| formula | case | functional | remark | E$_{form}$(q = +1) with respect to the H-passivated site [eV] | E$_{form}$(q = 0) with respect to the H-passivated site [eV] | E$_{form}$(q = -1) with respect to the H-passivated site [eV] |
|---|---|---|---|---|---|---|
| SiO2 on Si(001) under 1.5% biaxial tension | Si dangling bond (backed by three Si, a model of the Pb1 centre) near the interface, 1.1 Å into Si from interface 1, E$_F$ = E$_{VBM}$(Si), H$_2$ molecule reference | DFT (r2SCAN) | one site in one model; not checked against measurements | 1.26 | 1.02 | 1.80 |